First-principles data

Formula  Space group  System  Method  Result
KTlH₂F₄  I422  -  DFT (LDA)  formation enthalpy -2.2 eV atom⁻¹
CaGa₂Se₄  I422  -  DFT (r2SCAN)  lowest optical phonon frequency at Γ (imaginary shown as negative) 59.36 cm^-1; mean clamped-ion dielectric constant 6.286; orientationally averaged refractive index in the long-wavelength limit 2.507; linear birefringence (e-ray index minus o-ray index) 0.333
In₂Ga₃P₃Te₃  Pmm2  -  MS0  electronic DOS in a window of about ±0.4 eV centered on the Fermi energy 0.049 states/eV per atom
HfThCl₈  I4̄m2  +1.5% biaxial strain in the (110) plane  DD-RSH-CAM  calculated electronic band gap 5.8 eV
Mg₅SSe₃Te  R3m  -  SevenNet-l3i5 (machine-learned potential)  bulk modulus B 43 GPa
CaMg2Se3  Immm  -  DFT (r2SCAN)  lowest optical phonon frequency at Γ (imaginary shown as negative) 86.29 cm^-1; mean clamped-ion dielectric constant 5.594; orientationally averaged refractive index in the long-wavelength limit 2.365
CsRbK₂Cd₄As₄  C2/m  -  GAM  formation enthalpy -0.2 eV atom⁻¹
BaTa₂As₂O₁₁  R3̄m  -1.2% biaxial strain in the (11-20) plane  GW (G0W0 from HSE06)  calculated minimum direct energy gap 5.269 eV